{"compound": "NbOI2 monolayer (NbOI2 structure type)", "system": "at -2% strain along the halogen-bridged axis with the other axis held, uniform polarization reversal at fixed lattice, s is the path length over all atoms", "method": "r2SCAN+rVV10", "remark": "not checked against measurements", "metal polar displacement along the M–O chain axis at s = 0.04 Å [Å]": 0.10, "metal polar displacement along the M–O chain axis at s = 0.07 Å [Å]": 0.08, "metal polar displacement along the M–O chain axis at s = 0.12 Å [Å]": 0.05, "metal polar displacement along the M–O chain axis at s = 0.18 Å [Å]": 0.01, "metal polar displacement along the M–O chain axis at s = 0.23 Å [Å]": 0.00}